First-principles data

transition-state theory with Eckart tunneling on CCSD(T)//ωB97X-D3(BJ) predicts that the exchange reaction Al(CH$_{3}$)$_{2}$Cl(g) + SiCl$_{4}$(g) → Al(CH$_{3}$)Cl$_{2}$(g) + SiCl$_{3}$CH$_{3}$(g) (remark: not checked against measurements) has a log10(k$_{∞}$/cm³ molecule⁻¹ s⁻¹) at 100 °C of -29.4, a log10(k$_{∞}$/cm³ molecule⁻¹ s⁻¹) at 200 °C of -26.5, a log10(k$_{∞}$/cm³ molecule⁻¹ s⁻¹) at 300 °C of -24.5 and a log10(k$_{∞}$/cm³ molecule⁻¹ s⁻¹) at 400 °C of -23.1.
transition-state theory with Eckart tunneling on PBE0-D3(BJ)//ωB97X-D3(BJ) gives the gas-phase ligand exchange Pt(acac)2 + AlH3 → PtH(acac) + AlH2(acac) (acac: acetylacetonate) (remark: not checked against measurements; a far lower saddle may exist; overstated, as the saddle lies below the reactants) a log10(k$_{∞}$/cm³ molecule⁻¹ s⁻¹) at 100 °C of -10.7, a log10(k$_{∞}$/cm³ molecule⁻¹ s⁻¹) at 200 °C of -11.2, a log10(k$_{∞}$/cm³ molecule⁻¹ s⁻¹) at 300 °C of -11.5 and a log10(k$_{∞}$/cm³ molecule⁻¹ s⁻¹) at 400 °C of -11.7.
transition-state theory with Eckart tunneling on PW6B95-D3(BJ)//ωB97X-D3(BJ) gives the gas-phase protolysis Rh(CH2CHCHCH2)Cp + N2H4 → Rh(CH2CHCHCH2)(NH2NH) + CpH (remark: the same calculation in ωB97M-V missed its lab check on rates) a log10(k$_{∞}$/cm³ molecule⁻¹ s⁻¹) at 100 °C of -36.0, a log10(k$_{∞}$/cm³ molecule⁻¹ s⁻¹) at 200 °C of -31.6, a log10(k$_{∞}$/cm³ molecule⁻¹ s⁻¹) at 300 °C of -28.6 and a log10(k$_{∞}$/cm³ molecule⁻¹ s⁻¹) at 400 °C of -26.6.
transition-state theory with Eckart tunneling on ωB97M-V//ωB97X-D3(BJ) predicts that the bimolecular gas-phase abstraction step CH$_{3}$ + Zn(C$_{2}$H$_{5}$)$_{2}$ → CH$_{4}$ + Zn(CH$_{3}$CH)(C$_{2}$H$_{5}$) has a log10(k$_{∞}$/cm³ molecule⁻¹ s⁻¹) at 100 °C of -18.1, a log10(k$_{∞}$/cm³ molecule⁻¹ s⁻¹) at 200 °C of -17.1, a log10(k$_{∞}$/cm³ molecule⁻¹ s⁻¹) at 300 °C of -16.4 and a log10(k$_{∞}$/cm³ molecule⁻¹ s⁻¹) at 400 °C of -15.8.
transition-state theory with Eckart tunneling on ωB97M-V//ωB97X-D3(BJ) gives the gas-phase oxidative addition Ru(chd)(CO)2 + NH3 → RuH(NH2)(chd)(CO)2 (chd: 1,3-cyclohexadiene) (remark: this method missed its lab check on rates; part of the path wasn't followed, so the barrier may be higher; may be far slower at low pressure) a log10(k$_{∞}$/cm³ molecule⁻¹ s⁻¹) at 100 °C of -26.8, a log10(k$_{∞}$/cm³ molecule⁻¹ s⁻¹) at 200 °C of -24.1, a log10(k$_{∞}$/cm³ molecule⁻¹ s⁻¹) at 300 °C of -22.2 and a log10(k$_{∞}$/cm³ molecule⁻¹ s⁻¹) at 400 °C of -20.9.
transition-state theory with Eckart tunneling on PBE0-D3(BJ)//ωB97X-D3(BJ) predicts that the gas-phase reaction CH3C(O)OH + cyclo[OSiH2OSiH2] → CH3C(O)OSiH2OSiH2OH (second reactant: a molecular model of a siloxane ring of two Si; surface modeled: silica) (remark: not checked against measurements; overstated, as the saddle lies below the reactants) has a log10(k$_{∞}$/cm³ molecule⁻¹ s⁻¹) at 100 °C of -10.1, a log10(k$_{∞}$/cm³ molecule⁻¹ s⁻¹) at 200 °C of -11.0, a log10(k$_{∞}$/cm³ molecule⁻¹ s⁻¹) at 300 °C of -11.6 and a log10(k$_{∞}$/cm³ molecule⁻¹ s⁻¹) at 400 °C of -12.0.
transition-state theory with Eckart tunneling on CCSD(T)//ωB97X-D3(BJ) predicts that the gas-phase ligand exchange SiH(CH3)3 + Si2H6 → SiH2(CH3)2 + CH3SiH2SiH3 (remark: not checked against measurements) has a log10(k$_{∞}$/cm³ molecule⁻¹ s⁻¹) at 100 °C of -57.1, a log10(k$_{∞}$/cm³ molecule⁻¹ s⁻¹) at 200 °C of -48.2, a log10(k$_{∞}$/cm³ molecule⁻¹ s⁻¹) at 300 °C of -42.4 and a log10(k$_{∞}$/cm³ molecule⁻¹ s⁻¹) at 400 °C of -38.2.
transition-state theory with Eckart tunneling on CCSD(T)//ωB97X-D3(BJ) predicts that the gas-phase addition of BH$_{3}$ to MoO$_{2}$Cl$_{2}$ to form MoH(O)(BH$_{2}$O)Cl$_{2}$ (remark: not checked against measurements; in ωB97M-V at 300 °C it's limited by collisions, so only an upper bound; overstated, as the saddle lies below the reactants; may be far slower at low pressure; its basis overbinds saddles with such heavy atoms, so the barrier is probably too low) has a log10(k$_{∞}$/cm³ molecule⁻¹ s⁻¹) at 100 °C of -9.2, a log10(k$_{∞}$/cm³ molecule⁻¹ s⁻¹) at 200 °C of -9.5, a log10(k$_{∞}$/cm³ molecule⁻¹ s⁻¹) at 300 °C of -9.9 and a log10(k$_{∞}$/cm³ molecule⁻¹ s⁻¹) at 400 °C of -10.3.